Relaxed structures from a DFT study of In on Si's site next to interstitial O in Si (Fd-3m)

They can include metastable forms and reference structures, such as a clean host or a free molecule. Learned potentials proposed many of the starting structures, and made any amorphous part.

A periodic cell (InOSi215, charge -1), relaxed in HSE06:
217
Lattice="16.3327 0 0 0 0 16.3327 0 -16.3327 0" pbc="T T T"
Si 6.12 -15.653 0.676
Si 0.681 -15.649 0.683
Si 11.559 -15.648 0.693
Si 3.407 -12.933 0.681
Si 8.844 -12.93 0.683
Si 14.287 -12.912 0.686
Si 0.687 -10.195 0.694
Si 6.127 -10.21 0.678
Si 11.569 -10.204 0.685
Si 3.408 -7.49 0.671
Si 8.852 -7.487 0.679
Si 14.295 -7.48 0.683
Si 0.682 -4.765 0.677
Si 6.137 -4.77 0.663
Si 11.58 -4.763 0.676
Si 3.404 -2.043 0.675
Si 8.842 -2.043 0.664
Si 14.291 -2.04 0.682
Si 4.764 -14.294 2.042
Si 15.651 -14.272 2.027
Si 2.045 -11.574 2.041
Si 7.486 -11.57 2.044
Si 4.766 -8.851 2.038
Si 15.653 -8.855 2.034
Si 10.212 -8.843 2.045
Si 2.047 -6.135 2.029
Si 7.491 -6.128 2.037
Si 12.941 -6.115 2.049
Si 4.787 -3.407 2.012
Si 10.199 -3.402 2.016
Si 15.655 -3.404 2.041
Si 2.04 -0.686 2.042
Si 7.5 -0.677 2.02
Si 12.928 -0.678 2.042
Si 10.202 -14.287 2.052
Si 12.926 -11.562 2.052
Si 3.406 -15.659 3.401
Si 8.84 -15.652 3.404
Si 14.298 -15.629 3.379
Si 0.686 -12.934 3.404
Si 6.125 -12.935 3.403
Si 11.569 -12.929 3.409
Si 3.408 -10.217 3.398
Si 8.852 -10.209 3.402
Si 14.295 -10.206 3.409
Si 0.682 -7.513 3.376
Si 6.133 -7.493 3.395
Si 11.581 -7.485 3.404
Si 3.437 -4.774 3.359
Si 8.862 -4.771 3.392
Si 14.3 -4.756 3.417
Si 6.161 -2.051 3.365
Si 0.683 -2.049 3.407
Si 11.544 -2.046 3.377
Si 15.68 -6.159 4.73
Si 2.085 -3.435 4.712
Si 7.504 -3.409 4.748
Si 12.903 -3.379 4.74
Si 4.819 -0.687 4.712
Si 15.64 -0.657 4.732
Si 2.037 -14.304 4.771
Si 7.484 -14.291 4.768
Si 12.931 -14.294 4.765
Si 4.764 -11.578 4.763
Si 10.211 -11.567 4.767
Si 15.655 -11.575 4.766
Si 2.047 -8.859 4.754
Si 7.491 -8.852 4.761
Si 12.941 -8.84 4.774
Si 4.773 -6.136 4.753
Si 10.223 -6.123 4.765
Si 10.204 -0.679 4.758
Si 0.791 -4.871 6.017
Si 3.495 -2.081 6.031
Si 14.198 -1.938 6.037
Si 0.694 -15.689 6.131
Si 6.123 -15.653 6.127
Si 11.538 -15.627 6.127
Si 3.401 -12.937 6.127
Si 8.84 -12.922 6.124
Si 14.303 -12.947 6.129
Si 0.682 -10.211 6.124
Si 6.137 -10.225 6.119
Si 11.579 -10.213 6.126
Si 3.437 -7.529 6.115
Si 8.862 -7.497 6.118
Si 14.3 -7.471 6.132
Si 6.154 -4.784 6.105
Si 11.581 -4.759 6.13
Si 8.849 -2.043 6.12
Si 2.201 -0.697 7.373
Si 4.764 -14.286 7.498
Si 10.19 -14.272 7.488
Si 15.662 -14.313 7.498
Si 2.039 -11.575 7.488
Si 7.484 -11.576 7.487
Si 12.939 -11.577 7.487
Si 4.787 -8.877 7.481
Si 10.199 -8.873 7.487
Si 15.655 -8.847 7.485
Si 2.085 -6.177 7.454
Si 7.504 -6.141 7.479
Si 12.903 -6.148 7.51
Si 4.802 -3.427 7.462
Si 10.208 -3.404 7.484
In 15.63 -3.438 7.45
Si 7.488 -0.683 7.483
Si 12.887 -0.647 7.473
Si 1.044 -2.181 8.708
Si 3.406 -15.651 8.846
Si 8.844 -15.651 8.847
Si 6.127 -12.928 8.848
Si 3.403 -10.214 8.846
Si 8.843 -10.224 8.846
Si 14.291 -10.206 8.848
Si 0.683 -7.482 8.839
Si 6.162 -7.524 8.838
Si 11.544 -7.512 8.842
Si 3.496 -4.858 8.808
Si 8.849 -4.769 8.845
Si 6.128 -2.048 8.841
Si 11.567 -2.043 8.846
Si 14.223 -15.607 8.852
Si 0.675 -12.932 8.854
Si 11.551 -12.909 8.851
Si 14.198 -4.851 8.95
O 0.454 -1.103 9.787
Si 2.009 -14.304 10.223
Si 7.482 -14.292 10.209
Si 12.895 -14.253 10.226
Si 4.758 -11.575 10.211
Si 10.2 -11.561 10.216
Si 15.649 -11.565 10.214
Si 7.5 -8.868 10.211
Si 2.04 -8.846 10.202
Si 12.928 -8.846 10.21
Si 4.819 -6.177 10.202
Si 15.64 -6.157 10.232
Si 10.204 -6.131 10.21
Si 2.202 -3.516 10.192
Si 7.488 -3.406 10.206
Si 12.887 -3.415 10.241
Si 4.764 -0.686 10.202
Si 10.207 -0.681 10.207
Si 15.478 -0.429 10.46
Si 0.694 -4.758 11.532
Si 6.12 -15.656 11.566
Si 11.553 -15.644 11.577
Si 3.392 -12.94 11.564
Si 8.84 -12.928 11.571
Si 14.273 -12.899 11.589
Si 0.681 -10.206 11.572
Si 6.12 -10.212 11.568
Si 11.559 -10.195 11.573
Si 3.406 -7.487 11.563
Si 8.84 -7.485 11.569
Si 14.298 -7.51 11.592
Si 6.123 -4.762 11.568
Si 11.538 -4.762 11.595
Si 3.406 -2.043 11.57
Si 8.844 -2.041 11.57
Si 14.223 -2.036 11.614
Si 0.618 -15.49 11.731
Si 4.757 -14.295 12.926
Si 10.196 -14.284 12.937
Si 2.043 -11.566 12.932
Si 7.48 -11.569 12.932
Si 12.913 -11.547 12.943
Si 15.652 -8.861 12.949
Si 4.764 -8.846 12.928
Si 10.202 -8.837 12.934
Si 2.037 -6.117 12.917
Si 7.484 -6.12 12.93
Si 12.931 -6.124 12.928
Si 4.764 -3.391 12.936
Si 10.19 -3.4 12.949
Si 15.662 -3.39 12.908
Si 2.009 -0.666 12.917
Si 7.482 -0.679 12.929
Si 12.894 -0.662 12.969
Si 15.613 -14.166 13.056
Si 3.392 -15.658 14.281
Si 8.84 -15.651 14.293
Si 14.273 -15.633 14.322
Si 6.12 -12.933 14.288
Si 11.561 -12.924 14.297
Si 3.407 -10.208 14.288
Si 8.844 -10.206 14.291
Si 14.287 -10.202 14.309
Si 0.686 -7.485 14.288
Si 6.125 -7.486 14.287
Si 11.57 -7.48 14.293
Si 3.401 -4.762 14.284
Si 8.84 -4.765 14.299
Si 14.304 -4.759 14.275
Si 0.675 -2.035 14.29
Si 6.127 -2.041 14.293
Si 11.551 -2.038 14.313
Si 0.687 -12.86 14.362
Si 2.045 -8.848 15.648
Si 4.764 -6.126 15.643
Si 15.655 -6.123 15.646
Si 2.039 -3.401 15.646
Si 7.484 -3.402 15.645
Si 12.939 -3.401 15.645
Si 4.758 -0.678 15.646
Si 2.043 -14.289 15.656
Si 7.48 -14.29 15.653
Si 12.913 -14.278 15.675
Si 4.764 -11.571 15.651
Si 10.203 -11.564 15.657
Si 15.645 -11.529 15.692
Si 7.486 -8.845 15.652
Si 12.926 -8.836 15.66
Si 10.211 -6.122 15.654
Si 10.2 -0.673 15.66
Si 15.649 -0.675 15.656

A periodic cell (InOSi215, charge +1), relaxed in HSE06:
217
Lattice="16.3327 0 0 0 0 16.3327 0 -16.3327 0" pbc="T T T"
Si 11.57 -15.653 0.679
Si 0.689 -15.646 0.694
Si 6.152 -15.641 0.69
Si 3.416 -12.909 0.689
Si 8.848 -12.926 0.673
Si 14.293 -12.93 0.679
Si 0.684 -10.212 0.673
Si 6.126 -10.203 0.683
Si 11.566 -10.209 0.673
Si 3.405 -7.487 0.686
Si 8.843 -7.487 0.683
Si 14.28 -7.512 0.69
Si 0.682 -4.778 0.699
Si 6.127 -4.765 0.686
Si 11.549 -4.777 0.689
Si 3.418 -2.042 0.699
Si 8.851 -2.044 0.673
Si 14.286 -2.049 0.694
Si 4.78 -14.278 2.035
Si 10.205 -14.288 2.031
Si 15.653 -14.284 2.042
Si 7.488 -11.566 2.038
Si 12.928 -11.566 2.031
Si 2.052 -11.544 2.037
Si 15.651 -8.864 2.03
Si 4.766 -8.843 2.047
Si 10.205 -8.849 2.038
Si 7.482 -6.126 2.047
Si 12.918 -6.14 2.035
Si 10.184 -3.412 2.037
Si 15.65 -3.411 2.046
Si 2.051 -0.677 2.046
Si 7.504 -0.678 2.03
Si 12.924 -0.681 2.042
Si 2.046 -6.132 2.054
Si 4.772 -3.407 2.054
Si 3.418 -15.638 3.386
Si 8.839 -15.643 3.389
Si 14.289 -15.649 3.397
Si 0.684 -12.899 3.374
Si 6.128 -12.919 3.406
Si 11.561 -12.922 3.385
Si 3.404 -10.192 3.413
Si 8.843 -10.203 3.401
Si 14.283 -10.199 3.389
Si 0.679 -7.512 3.385
Si 6.118 -7.479 3.409
Si 11.558 -7.489 3.406
Si 3.399 -4.759 3.414
Si 8.832 -4.765 3.413
Si 14.278 -4.778 3.386
Si 0.68 -2.041 3.394
Si 6.152 -2.039 3.385
Si 11.539 -2.044 3.374
Si 12.92 -14.28 4.741
Si 2.056 -14.247 4.713
Si 15.657 -11.539 4.734
Si 15.638 -6.164 4.722
Si 12.887 -3.416 4.713
Si 4.803 -0.666 4.722
Si 10.179 -0.684 4.734
Si 15.653 -0.681 4.75
Si 7.49 -14.282 4.76
Si 4.767 -11.556 4.765
Si 10.205 -11.566 4.756
Si 12.922 -8.851 4.76
Si 2.04 -8.836 4.778
Si 7.481 -8.841 4.762
Si 4.757 -6.117 4.775
Si 10.195 -6.127 4.765
Si 2.032 -3.392 4.768
Si 7.476 -3.4 4.778
Si 0.692 -15.593 6.046
Si 14.232 -2.052 6.046
Si 6.135 -15.644 6.12
Si 11.518 -15.632 6.068
Si 3.409 -12.921 6.12
Si 8.844 -12.917 6.121
Si 14.272 -12.878 6.068
Si 0.68 -10.206 6.128
Si 6.12 -10.192 6.128
Si 11.556 -10.204 6.121
Si 3.391 -7.462 6.143
Si 8.831 -7.481 6.128
Si 14.283 -7.495 6.12
Si 0.647 -4.8 6.07
Si 6.102 -4.751 6.143
Si 11.561 -4.77 6.12
Si 3.44 -2.007 6.07
Si 8.845 -2.04 6.128
Si 15.474 -3.54 7.348
Si 2.18 -0.502 7.348
Si 15.66 -14.215 7.386
Si 12.854 -0.688 7.386
Si 10.199 -14.286 7.476
Si 4.807 -14.249 7.481
Si 2.047 -11.568 7.486
Si 12.925 -11.559 7.476
Si 7.492 -11.548 7.482
Si 10.187 -8.852 7.482
Si 4.754 -8.833 7.49
Si 15.648 -8.847 7.486
Si 12.888 -6.167 7.481
Si 2.007 -6.097 7.495
Si 7.473 -6.115 7.49
Si 4.737 -3.367 7.495
Si 10.208 -3.407 7.486
Si 7.487 -0.675 7.486
Si 14.231 -15.591 8.609
In 0.777 -2.137 8.593
Si 3.468 -15.602 8.839
Si 8.848 -15.648 8.846
Si 0.67 -12.927 8.837
Si 6.152 -12.903 8.847
Si 11.583 -12.943 8.833
Si 3.403 -10.205 8.849
Si 8.844 -10.204 8.848
Si 14.288 -10.209 8.846
Si 11.543 -7.512 8.847
Si 8.844 -4.764 8.849
Si 14.242 -4.828 8.839
Si 11.567 -2.03 8.837
Si 0.675 -7.488 8.851
Si 6.102 -7.462 8.852
Si 3.334 -4.695 8.865
Si 6.127 -2.035 8.851
O 15.32 -0.347 9.3
Si 2.062 -14.281 10.184
Si 7.493 -14.285 10.208
Si 12.967 -14.327 10.177
Si 4.771 -11.563 10.207
Si 10.216 -11.577 10.199
Si 15.655 -11.567 10.204
Si 12.925 -8.853 10.208
Si 2.041 -8.846 10.209
Si 7.475 -8.836 10.207
Si 4.728 -6.089 10.218
Si 10.202 -6.131 10.207
Si 15.644 -6.136 10.212
Si 7.486 -3.401 10.209
Si 12.92 -3.423 10.184
Si 4.775 -0.671 10.212
Si 10.207 -0.683 10.204
Si 2.049 -3.409 10.462
Si 15.798 -0.825 10.779
Si 11.593 -15.672 11.553
Si 6.135 -15.646 11.574
Si 14.311 -12.953 11.553
Si 3.41 -12.925 11.57
Si 8.862 -12.936 11.566
Si 0.682 -10.209 11.569
Si 6.131 -10.207 11.57
Si 11.575 -10.223 11.566
Si 3.4 -7.488 11.574
Si 8.847 -7.492 11.57
Si 14.286 -7.495 11.574
Si 6.127 -4.76 11.574
Si 11.564 -4.77 11.57
Si 8.848 -2.042 11.569
Si 0.855 -15.598 11.734
Si 0.65 -4.829 11.655
Si 14.237 -2.215 11.734
Si 3.469 -2.01 11.655
Si 4.773 -14.287 12.935
Si 10.231 -14.301 12.919
Si 2.048 -11.564 12.929
Si 7.499 -11.57 12.924
Si 12.941 -11.591 12.919
Si 10.21 -8.859 12.924
Si 15.652 -8.855 12.932
Si 4.772 -8.846 12.928
Si 7.486 -6.132 12.928
Si 12.927 -6.133 12.935
Si 10.204 -3.408 12.929
Si 7.495 -0.679 12.932
Si 15.655 -14.282 12.972
Si 2.051 -6.165 12.976
Si 4.804 -3.411 12.976
Si 12.922 -0.682 12.972
Si 15.664 -3.493 13.065
Si 2.133 -0.692 13.066
Si 8.861 -15.652 14.283
Si 14.303 -15.663 14.316
Si 0.7 -12.918 14.308
Si 6.136 -12.923 14.287
Si 11.576 -12.936 14.286
Si 3.41 -10.205 14.29
Si 8.849 -10.209 14.29
Si 14.291 -10.222 14.283
Si 0.676 -7.513 14.316
Si 6.127 -7.487 14.293
Si 11.563 -7.496 14.287
Si 3.409 -4.769 14.307
Si 8.845 -4.77 14.29
Si 0.695 -2.055 14.348
Si 11.558 -2.06 14.308
Si 6.153 -2.036 14.316
Si 3.463 -15.627 14.369
Si 14.266 -4.824 14.368
Si 7.498 -14.288 15.641
Si 4.774 -11.563 15.648
Si 10.211 -11.572 15.645
Si 12.928 -8.858 15.641
Si 10.202 -6.134 15.648
Si 2.053 -14.277 15.68
Si 12.93 -14.29 15.656
Si 15.652 -11.569 15.654
Si 2.05 -8.857 15.661
Si 7.488 -8.848 15.653
Si 15.656 -6.163 15.692
Si 4.77 -6.131 15.661
Si 2.059 -3.42 15.688
Si 7.496 -3.41 15.661
Si 12.917 -3.414 15.68
Si 4.802 -0.684 15.692
Si 10.209 -0.68 15.654
Si 15.658 -0.685 15.682

A periodic cell (InOSi215, charge -1), relaxed in HSE06:
217
Lattice="16.3327 0 0 0 0 16.3327 0 -16.3327 0" pbc="T T T"
Si 0.687 -15.657 0.679
Si 6.149 -15.651 0.691
Si 11.573 -15.653 0.673
Si 3.401 -12.932 0.675
Si 8.849 -12.931 0.671
Si 14.293 -12.934 0.673
Si 0.682 -10.217 0.675
Si 6.126 -10.211 0.677
Si 11.57 -10.21 0.671
Si 3.408 -7.493 0.682
Si 8.85 -7.486 0.677
Si 14.291 -7.51 0.691
Si 0.69 -4.782 0.695
Si 6.133 -4.769 0.682
Si 11.572 -4.762 0.675
Si 3.422 -2.051 0.695
Si 8.857 -2.043 0.675
Si 14.296 -2.047 0.679
Si 4.766 -14.293 2.031
Si 10.209 -14.292 2.031
Si 15.655 -14.292 2.035
Si 2.045 -11.563 2.031
Si 7.487 -11.571 2.035
Si 12.931 -11.569 2.031
Si 4.768 -8.851 2.043
Si 15.656 -8.866 2.034
Si 10.211 -8.847 2.035
Si 7.49 -6.128 2.043
Si 12.933 -6.126 2.031
Si 10.203 -3.406 2.031
Si 15.657 -3.41 2.04
Si 2.049 -0.685 2.04
Si 7.505 -0.684 2.034
Si 12.932 -0.682 2.035
Si 2.052 -6.138 2.053
Si 4.778 -3.412 2.053
Si 3.411 -15.652 3.395
Si 14.295 -15.655 3.398
Si 8.842 -15.647 3.391
Si 0.681 -12.913 3.381
Si 6.117 -12.928 3.393
Si 11.565 -12.925 3.387
Si 3.402 -10.209 3.402
Si 8.845 -10.205 3.394
Si 14.286 -10.203 3.391
Si 0.682 -7.514 3.39
Si 6.124 -7.484 3.403
Si 11.568 -7.478 3.393
Si 3.404 -4.765 3.414
Si 8.848 -4.763 3.402
Si 14.292 -4.772 3.395
Si 0.685 -2.045 3.399
Si 6.154 -2.043 3.39
Si 11.553 -2.041 3.381
Si 2.043 -14.268 4.729
Si 7.476 -14.289 4.75
Si 12.925 -14.285 4.744
Si 15.651 -11.55 4.742
Si 12.929 -8.837 4.75
Si 15.66 -6.153 4.735
Si 12.907 -3.403 4.729
Si 4.793 -0.687 4.735
Si 10.19 -0.679 4.742
Si 4.761 -11.57 4.761
Si 10.205 -11.566 4.752
Si 2.044 -8.854 4.771
Si 7.485 -8.845 4.76
Si 4.765 -6.126 4.772
Si 10.209 -6.121 4.761
Si 2.04 -3.4 4.772
Si 7.493 -3.404 4.771
Si 15.656 -0.684 4.758
Si 6.127 -15.652 6.119
Si 0.696 -15.621 6.078
Si 11.533 -15.636 6.086
Si 3.405 -12.935 6.122
Si 8.827 -12.919 6.104
Si 14.275 -12.894 6.086
Si 0.682 -10.218 6.13
Si 6.117 -10.203 6.117
Si 11.559 -10.188 6.104
Si 3.396 -7.481 6.132
Si 8.842 -7.478 6.117
Si 14.292 -7.488 6.119
Si 0.659 -4.79 6.094
Si 6.12 -4.756 6.132
Si 11.574 -4.765 6.122
Si 14.261 -2.057 6.078
Si 3.429 -2.02 6.094
Si 8.857 -2.042 6.13
Si 15.65 -14.249 7.414
Si 15.551 -3.493 7.389
Si 12.888 -0.677 7.414
Si 2.132 -0.579 7.389
Si 4.791 -14.27 7.489
Si 10.18 -14.274 7.464
Si 2.04 -11.588 7.495
Si 7.483 -11.553 7.478
Si 12.913 -11.54 7.464
Si 4.76 -8.847 7.486
Si 10.193 -8.843 7.478
Si 15.654 -8.847 7.482
Si 12.91 -6.151 7.489
Si 2.037 -6.112 7.491
Si 7.487 -6.121 7.486
Si 4.752 -3.397 7.491
Si 10.227 -3.4 7.495
Si 7.487 -0.681 7.482
Si 14.042 -15.402 8.67
Si 3.438 -15.631 8.831
Si 8.846 -15.649 8.84
Si 6.142 -12.914 8.843
Si 11.446 -12.806 8.804
Si 3.403 -10.216 8.846
Si 8.809 -10.17 8.836
Si 14.288 -10.206 8.84
Si 0.684 -7.488 8.846
Si 6.135 -7.495 8.844
Si 11.553 -7.502 8.843
Si 8.856 -4.764 8.846
Si 14.27 -4.798 8.831
In 0.718 -2.079 8.82
Si 6.128 -2.045 8.846
Si 0.671 -12.954 8.853
Si 3.439 -4.799 8.871
Si 11.594 -2.032 8.853
O 14.715 -16.076 9.979
Si 12.771 -14.131 10.142
Si 2.038 -14.33 10.217
Si 7.487 -14.29 10.205
Si 4.766 -11.575 10.209
Si 15.648 -11.573 10.198
Si 10.14 -11.501 10.21
Si 2.045 -8.852 10.206
Si 7.475 -8.836 10.211
Si 12.93 -8.847 10.205
Si 4.793 -6.153 10.206
Si 10.214 -6.126 10.209
Si 15.663 -6.123 10.207
Si 7.492 -3.406 10.206
Si 12.97 -3.399 10.217
Si 4.763 -0.69 10.207
Si 10.212 -0.676 10.198
Si 2.151 -3.512 10.314
Si 15.794 -0.822 10.568
Si 11.585 -15.639 11.533
Si 14.279 -12.945 11.533
Si 6.127 -15.66 11.564
Si 3.398 -12.945 11.561
Si 8.846 -12.93 11.567
Si 0.682 -10.216 11.563
Si 6.128 -10.215 11.569
Si 11.57 -10.207 11.567
Si 3.415 -7.501 11.57
Si 8.854 -7.489 11.569
Si 14.3 -7.487 11.564
Si 0.715 -4.818 11.608
Si 6.14 -4.776 11.57
Si 11.585 -4.759 11.561
Si 3.458 -2.076 11.608
Si 8.856 -2.042 11.563
Si 0.797 -15.671 11.725
Si 14.311 -2.157 11.725
Si 4.768 -14.3 12.929
Si 10.221 -14.299 12.915
Si 15.656 -14.292 12.93
Si 2.043 -11.578 12.924
Si 7.488 -11.574 12.931
Si 12.938 -11.581 12.915
Si 4.771 -8.859 12.932
Si 15.656 -8.855 12.927
Si 10.214 -8.849 12.931
Si 7.498 -6.131 12.932
Si 12.939 -6.129 12.929
Si 10.218 -3.403 12.924
Si 7.495 -0.684 12.927
Si 12.932 -0.684 12.93
Si 2.054 -6.17 12.961
Si 15.694 -3.499 13.019
Si 4.81 -3.415 12.961
Si 2.139 -0.722 13.019
Si 3.457 -15.66 14.343
Si 8.856 -15.652 14.282
Si 14.3 -15.66 14.288
Si 0.671 -12.927 14.288
Si 6.127 -12.935 14.287
Si 11.576 -12.936 14.28
Si 3.406 -10.219 14.288
Si 8.851 -10.212 14.288
Si 14.291 -10.217 14.282
Si 0.688 -7.518 14.31
Si 6.132 -7.492 14.289
Si 11.574 -7.487 14.287
Si 3.416 -4.777 14.296
Si 8.859 -4.767 14.288
Si 14.3 -4.818 14.343
Si 0.707 -2.068 14.325
Si 6.158 -2.048 14.31
Si 11.566 -2.032 14.288
Si 2.042 -14.294 15.647
Si 7.493 -14.294 15.644
Si 12.936 -14.297 15.644
Si 4.767 -11.576 15.649
Si 10.214 -11.575 15.643
Si 12.934 -8.854 15.644
Si 10.215 -6.127 15.649
Si 12.934 -3.403 15.647
Si 15.655 -11.57 15.65
Si 2.05 -8.866 15.66
Si 7.491 -8.851 15.65
Si 15.664 -6.165 15.685
Si 4.774 -6.134 15.656
Si 2.064 -3.425 15.678
Si 7.506 -3.411 15.66
Si 4.805 -0.692 15.685
Si 10.209 -0.682 15.65
Si 15.661 -0.689 15.652
